Relaxed structures from a DFT study of the etch step CH3F(g) → CH3 (on 3 W) + F (on 1 W) (CH3F breaking its C-F bond) on bare W(110)

They can include metastable forms and reference structures, such as a clean host or a free molecule. Learned potentials proposed many of the starting structures, and made any amorphous part.

A slab (CFH3W64), relaxed in r2SCAN+rVV10 with the first 32 atoms held:
69
Lattice="10.9511 0 0 -3.6504 10.3248 0 0 0 22.5" pbc="T T F"
W 0.913 1.291 6
W 3.65 1.291 6
W 6.388 1.291 6
W 9.126 1.291 6
W 0 3.872 6
W 2.738 3.872 6
W 5.475 3.872 6
W 8.213 3.872 6
W -0.913 6.453 6
W 1.825 6.453 6
W 4.563 6.453 6
W 7.301 6.453 6
W -1.825 9.034 6
W 0.913 9.034 6
W 3.65 9.034 6
W 6.388 9.034 6
W 0 0 8.235
W 2.738 0 8.235
W 5.476 0 8.235
W 8.213 0 8.235
W -0.913 2.581 8.235
W 1.825 2.581 8.235
W 4.563 2.581 8.235
W 7.301 2.581 8.235
W -1.825 5.162 8.235
W 0.913 5.162 8.235
W 3.65 5.162 8.235
W 6.388 5.162 8.235
W -2.738 7.744 8.235
W 0 7.744 8.235
W 2.738 7.744 8.235
W 5.475 7.744 8.235
W 0.913 1.29 10.48
W 3.649 1.29 10.475
W 6.388 1.293 10.475
W 9.126 1.29 10.479
W 0.001 3.873 10.479
W 2.738 3.871 10.477
W 5.476 3.873 10.475
W 8.213 3.872 10.48
W -0.914 6.453 10.476
W 1.827 6.455 10.481
W 4.556 6.458 10.482
W 7.301 6.452 10.475
W -1.825 9.035 10.476
W 0.92 9.029 10.481
W 3.649 9.032 10.48
W 6.389 9.034 10.477
W 0.003 0.001 12.644
W 2.741 -0.001 12.644
W 5.478 0.015 12.624
W 8.221 0.01 12.635
W 1.824 2.576 12.642
W 4.562 2.581 12.642
W 7.3 2.584 12.642
W 10.037 2.58 12.648
W 3.649 5.149 12.628
W 0.905 5.152 12.634
W 6.386 5.164 12.642
W 9.122 5.16 12.642
W -2.737 7.743 12.642
W -0.013 7.738 12.627
W 5.488 7.752 12.627
W 2.739 7.746 12.711
F 2.696 7.658 15.06
H 3.834 9.183 15.782
H 2.057 9.456 15.765
C 2.856 8.745 15.97
H 2.777 8.314 16.964
